Simulation summary

With r2SCAN on r2SCAN+rVV10 geometries, we obtain for a suspended 12-cation-layer-thick membrane cut parallel to the (100) plane of polar orthorhombic HfO2 (Pmn2_1) (indices defined for lattice constants 3.4, 5.1, 3.8 Å, nothing adsorbed) (remark: not checked against measurements) a surface energy γ (mean of both faces) of 1.96 J m-2, a ΔE_tot w.r.t. the bulk P21/c phase of 520.7 meV per cation, a bulk energy of the parent phase with respect to monoclinic P21/c bulk of 125.0 meV per cation and a size of the vacuum-level shift from one face to the other of 0.01 eV.
Calculations on a free-standing (001) film of 6 cation layers cut from tetragonal (P42/nmc) ZrO2 (indexed on a 3.6 × 3.6 × 5.2 Å cell, at +3% biaxial strain, bare, held to its symmetry) with r2SCAN on r2SCAN+rVV10 geometries (remark: not checked against measurements; keeps its phase only while its symmetry is held) yield a surface energy γ (mean of both faces, relative to the equally strained crystal) of 1.38 J m-2, a formation energy from unstrained monoclinic (P21/c) bulk of 563.6 meV per cation and a size of the vacuum-level shift from one face to the other of 0.00 eV.